Simulation summary

According to DFT-PBE, an orthorhombic MoW2Si6(001) slab [#21] (13.3 Å thick film) has a surface energy per unit area of 1.98 J/m².
According to DFT-r2SCAN, the (001) surface of MnGe [P213] (9.5 Å film) (remark: doubtful: it includes the strain energy of another functional's geometry) has a surface energy per unit area of 1.06 J/m².
At the DFT (LDA) level, the (0001) surface of ilmenite-type LiNbO3 [R-3] (13.9 Å film) shows a surface energy per unit area of 0.38 J/m².
According to r2SCAN+D3(BJ)-ATM, a monoclinic VNbO5(010) slab [#8] (5.5 Å thick film) has a surface energy per unit area of 0.69 J/m².
At the MEAM (force field) level, a trigonal Fe2Mn(0001) slab [#164] (11.9 Å thick film) shows a surface energy per unit area of 2.09 J/m².
According to PET-OMat-S (machine-learned potential), a trigonal ZnHgMgTe3(11-20) slab [#156] (9.0 Å thick film) has a surface energy per unit area of 0.18 J/m².
According to revPBE+D3(BJ), a tetragonal Mg3H2Cl4(100) slab [#139] (3.6 Å thick film) (remark: doubtful: it includes the strain energy of another functional's geometry) has a surface energy per unit area of 0.40 J/m².
At the DFT-r2SCAN level, the (11-20) surface of Pb2SnSe3 [P-3m1] (4.3 Å film) shows a surface energy per unit area of 0.19 J/m².
At the DFT-PBE level, a cubic InLuLi2(110) slab [#225] (7.2 Å thick film) shows a surface energy per unit area of 0.97 J/m².
At the PBE+rVV10L level, a hexagonal Ni2AsBi(11-20) slab [#187] (3.8 Å thick film) (remark: doubtful: it includes the strain energy of another functional's geometry) shows a surface energy per unit area of 0.65 J/m².
According to DFT-PBE, a rhombohedral TaGaC2(11-20) slab [#160] (5.2 Å thick film) has a surface energy per unit area of 2.02 J/m².
According to DFT-PBE, a monoclinic Si2GeN4(010) slab [#11] (5.9 Å thick film) (remark: doubtful: it includes the strain energy of another functional's geometry) has a surface energy per unit area of 2.31 J/m².
At the CHGNet 0.3.0 (machine-learned potential) level, a monoclinic ordered GeS0.5Te0.5(010) slab [#8] (4.0 Å thick film) shows a surface energy per unit area of 0.11 J/m².
At the DFT-r2SCAN level, a monoclinic ordered Sn0.5Ge0.5Te(010) slab [#8] (6.4 Å thick film) shows a surface energy per unit area of 0.34 J/m².
According to DFT-PBEsol, a tetragonal CdHgScNa(110) slab [#99] (9.8 Å thick film) has a surface energy per unit area of 0.80 J/m².
At the DFT-r2SCAN level, the (110) surface plane of tetragonal TaTe4 (tantalum tetratelluride) [#124] (18.4 Å thick film) (remark: doubtful: it includes the strain energy of another functional's geometry) shows a surface energy per unit area of 0.19 J/m².